DFT results

[ωB97X-D3(BJ)] gaseous MnI(CO)4⁺, sextet, cation of: tetracarbonyliodomanganese (remark: a ground state's spin is unsure): ZPE = 0.768 eV
[rev-vdW-DF2] AlCl2 on the Al/Co-terminated (110) surface of CoAl (remark: this method missed its lab check): formation energy with Al(s), HCl(g) and H2(g) as reference states = -3.81 eV
[ωB97M-V//ωB97X-D3(BJ)] gaseous AlCl2(dmp), name: dichloro(3-dimethylaminopropyl)aluminium (remark: not checked against measurements): first vertical ionization energy = 9.51 eV, adiabatic ionization energy = 8.39 eV
[r2SCAN+rVV10] one Pt atom on free-standing monolayer 1H-WSe2 with a vacancy of one W and three of its Se neighbours (cut from the upper face) (remark: this method missed its lab check): depth of the deepest binding site below the free-atom energy (positive if bound) = 6.71 eV, most favourable site energy per Pt atom relative to bulk Pt = -0.60 eV, energy of the lowest-energy site referenced to the adatom on the pristine sheet = -4.02 eV
[HSE06-D3(BJ)//r2SCAN+rVV10] Si(001)-(2×1):H surface, apart from the reacting sites, reaction SiH3* → SiH* + H2(g) (elimination from an adsorbed fragment; the group's H leaves with one of its own H atoms) at the two atoms of one dimer (Si-SiH3 and Si-H), 2.36 nm² cell (remark: not checked against measurements): reaction energy to the separated products = 2.08 eV, reaction energy to the adsorbed products, before desorption = 2.00 eV, desorption energy of the gaseous product = 0.08 eV
[rev-vdW-DF2] N in place of one Ir atom 0.3 Å below the Al/Ir-terminated IrAl(110) surface, N relaxes off the site (remark: this method missed its lab check on pure metals): substitution energy of N for Ir (N referenced to gas-phase NH3 minus 3/2 H2, Ir to solid Ir) = 2.79 eV, ΔE_seg (this site minus the equivalent site at 4.4 Å depth) = -0.84 eV
[HSE06 on r2SCAN geometries] interstitial Li in amorphous Y2Si2O7, charge +1, mean over cells (remark: not checked against measurements; a learned potential made the glass): migration energy barrier to a distance of 10 Å, referenced to the lowest site = 1.48 eV
[r2SCAN+rVV10] one Co atom on free-standing pristine monolayer 1H-WSe2, at 6% biaxial tension, at the transition state for passing through: deformation energy of the sheet = 2.03 eV
[r2SCAN on r2SCAN+rVV10 geometries] pristine Mo(110), Cl atom (bonded to Mo, and to 3 Mo of the surface) of intact adsorbed MoO2Cl2, coverage 0.89 per nm² (remark: partly dissociated, with a bond stretched by over 18%; at best metastable, as a reacted form is lower): Cl Bader charge (ground state) = -0.64 e, QTAIM charge of Cl in the presence of the core hole, including the hole's charge = -0.12 e, Bader electrons gained by the adsorbate upon core-hole creation (overestimates the charge transfer) = 0.61
[r2SCAN+rVV10] low-density SiO2 glass, reaction Si-O + HF → Si-F + H-O of one molecule with one Si-O bond, at one 1.62 Å bond picked as typical, with the attacked Si bonded to 4 O, and the leaving O to 2 Si at an angle of 125° to the bond (remark: the glass is a bond-switching model): change in zero-point energy on forming the prereaction complex from the gas-phase molecule and the empty glass = 0.09 eV
[r2SCAN-D4//ωB97X-D3(BJ)] gas-phase dissociative ionization e⁻ + Zr(OMe)4 → Zr(OMe)3 + OCH3⁺ (rearranged) + 2 e⁻ (remark: not checked against measurements): 0 K thermochemical threshold energy = 12.04 eV
[ωB97M-V/SMD//B3LYP-D4] the aqueous oxidation of the Si-Si bond of Si(OH)-Si across the dimer of a nine-atom cage cut from Si(100) and capped with H (a cluster model of silicon) by H2O2, 3 further explicit waters, etchant at 1 mol/L, multistep oxidation (remark: this method missed its lab check): gas-phase ΔE_el part of the activation Gibbs energy at 25 °C = 1.3 kJ mol⁻¹, solvation part of ΔG_act (continuum model, T = 25 °C) = 36.6 kJ mol⁻¹, contribution of the zero-point energy change to the free energy of activation at 25 °C = -2.7 kJ mol⁻¹, thermal enthalpy part of the Gibbs energy barrier at 25 °C = -2.5 kJ mol⁻¹, contribution of the entropy of activation to ΔG‡ at 25 °C (−TΔS‡) = 59.5 kJ mol⁻¹
[r2SCAN molecular dynamics] bare W(100) surface, one impact of a neutral 8 eV He atom, incident along the normal, on a line that passes 0.55 Å from W at the top and 1.49 Å from W 1.5 Å below the top, slab at 0 K, depths below the host's highest atom, negative above it (remark: one trajectory, not a mean): nearest-neighbor distance of the projectile at t = 0.7 fs = 3.52 Å, nearest-neighbor distance of the projectile at t = 4 fs = 2.88 Å, nearest-neighbor distance of the projectile at t = 7.3 fs = 2.24 Å, nearest-neighbor distance of the projectile at t = 10.7 fs = 1.62 Å, nearest-neighbor distance of the projectile at t = 14.4 fs = 1.26 Å, nearest-neighbor distance of the projectile at t = 16.5 fs = 1.46 Å
[HSE06 on r2SCAN+rVV10 geometries] polar orthorhombic (Pca21) Hf0.5Zr0.5O2 with Gd on 3.12% of the cation sites, Sc on 3.12% of the cation sites and compensating vacancies on 1.56% of the O sites, stress-free, one quasi-random Hf15Zr15GdScO63 cell, uniform polarization reversal through the tetragonal structure (remark: 4f levels left out): calculated energy gap (at the transition state) = 5.36 eV
[PBE0-D3(BJ)//ωB97X-D3(BJ)] gas-phase dissociative ionization e⁻ + BH3(PMe3) → BH3⁺ + PMe3 + 2 e⁻ (remark: not checked against measurements): 0 K thermochemical threshold energy = 13.63 eV
[PBE0-D3(BJ)//ωB97X-D3(BJ)] gas-phase reaction MoO2Br2 + C6H5OH → MoO(OC6H5)(OH)Br2, second reactant: a molecular model of a phenolic hydroxyl; surface modeled: an oxidised carbon mask, or a resist (remark: not checked against measurements): activation enthalpy ΔH‡ at 298 K for the singlet pathway from isolated reactants = 63.8 kJ mol⁻¹